DFT results

Crystal	System	Theory	Remark	Result
amorphous HfO2 with 6.7 OH/nm²	reaction OctPO3H2 → C8H18O3P* + H* (by O-H scission; OctPO3H2 = octylphosphonic acid), 2.39 nm² periodic slab model	optB88-vdW//r2SCAN+rVV10	r2SCAN+rVV10 missed its lab check on barriers; a lower path may exist; one patch of a glass that a learned potential made	activation barrier (from the adsorbed state) 0.05 eV; transition-state energy (relative to the separated reactants) -2.32 eV
bare (110) face of tungsten	reaction Hf(OiPr)4 → Hf(OiPr)3* + OiPr* (Hf(OiPr)4 = tetraisopropoxohafnium) at a full inhibitor layer of aniline (bound by aniline → C6H6N* + ½ H2; 2.7 per nm²), less one molecule per cell,, 1.48 nm² periodic slab model	r2SCAN+rVV10	not checked against measurements	reaction energy (from the separated reactants to the adsorbed products) -1.48 eV
methyl-functionalized amorphous SiO2 (model of SiOCH) with 2.8 Si-CH3/nm² and 1.4 OH/nm²	reaction O-H* + Mn(iPr-amd)2 → O-Mn(iPr-amd)* + HiPr-amd (Mn(iPr-amd)2 = bis(N,N'-diisopropylacetamidinato)manganese), 10 Pa gas pressure, 1.45 nm² cell	transition-state theory on optB88-vdW//r2SCAN+rVV10	not checked against measurements; an upper limit; one patch of a glass that a learned potential made; the slab may have a lower form	Arrhenius activation energy of desorption of the gaseous product (250 °C) 1.69 eV; log10 of the rate constant of desorption of the gaseous product in s⁻¹ (250 °C) 3.5
TiN(100) (clean surface)	reaction C4H11O3Si* + H2 → Si(nBu)(OH)3 + H* at a full inhibitor layer of butyltrihydroxysilane (bound by Si(nBu)(OH)3 → SiC4H11O3* + ½ H2; 5.6 per nm²), 1.78 nm² periodic slab model	r2SCAN+rVV10	this method missed its lab check on layers' densities and losses; a higher saddle may lie on the way	activation barrier (from the adsorbed state) 2.85 eV; transition-state energy (relative to the separated reactants) 2.82 eV